compound; space group; case; functional; remark; density of states within about 0.4 eV of the Fermi energy [states/eV per atom]
Ti6C5N; P-3m1; Hf substituting for Ti (site 3 of 3), 4.17% Hf; r2SCAN; -; 0.190
NiSi2; Fm-3m; neutral C interstitial, 24-atom cell; PBEsol; -; 0.275
Pd (palladium); #225; -; PBE+D2; doubtful: the average over energy may be far from the value at the Fermi level itself, and can even change the other way; 1.573
AgSnSe2; R-3m; -; PBEsol; -; 0.283